{"formula": "isolated tungsten adatom on an unsupported 2H-WS2 monolayer", "xc": "rev-vdW-DF2", "stable defect charge q (EF = midgap) [e]": 0.00}